DFT results

We ran HSE06 on the (0001) facet of AmCl3 in P6_3/m (film thickness 8.2 Å) (remark: doubtful) and found that its calculated band-gap energy is 2.2 eV.
We ran LDA on the (110) facet of RuPu in Pm-3m (film thickness 14.1 Å) (remark: doubtful) and found that its calculated band-gap energy is 0.0 eV.
We ran HSE06 on the (10-10) facet of Al6Sc2Y in P6/mmm (film thickness 20.1 Å) and found that its calculated band-gap energy is 0.0 eV.
When the (010) facet of ordered In0.5Ga1.5NAs in Cm (film thickness 7.2 Å) is calculated with HSE03, the calculated band-gap energy is 0.8 eV.
When CaRb2Cl2I2 in I4/mmm is calculated with HSEsol, the calculated band-gap energy is 5.0 eV.
When a 2D sheet of Pd2Se3 in Cmcm (1-layer slab) is calculated with PBEsol+DMFT, the calculated band-gap energy is 0.7 eV.
When ordered Cs0.5K0.5O4Br0.5Cl0.5 in R3m is calculated with MN12-SX, the calculated band-gap energy is 6.2 eV.
When the (100) facet of Co5Ir4 in I4/mmm (film thickness 7.7 Å) is calculated with HISS, the calculated band-gap energy is 0.0 eV.
When the (100) facet of AlFe2 in I4/mmm (film thickness 7.2 Å) is calculated with PBEsol+DMFT, the calculated band-gap energy is 0.0 eV.
When the (010) facet of Al2Cs2P2S in C2/m (film thickness 9.9 Å) is calculated with WC, the calculated band-gap energy is 1.6 eV.
We ran HSE12s+SOC on AlPd2ScSr in I-4m2 and found that its calculated band-gap energy is 0.0 eV.
When the (10-10) surface of CsKNa2Te2 in P-3m1 (13.9 Å film) is calculated with HSE06, the calculated band-gap energy is 2.0 eV.
When the (001) facet of CuTiSb in I4/mmm (film thickness 13.4 Å) is calculated with r²SCAN+SOC, the calculated band-gap energy is 0.0 eV.
We ran HSE06 on the (100) facet of Pd7YSi2 in I4/mmm (film thickness 6.0 Å) and found that its calculated band-gap energy is 0.0 eV.
When Ti6C3S2 in C2/m is calculated with optB86b-vdW+U, the calculated band-gap energy is 0.0 eV.
When Sb2Se3 in P2_1/m is calculated with LDA, the calculated band-gap energy is 0.2 eV. In experiments on Sb2Se3 (orthorhombic, Pnma), the band gap is 1.2 eV (0 K, approximate).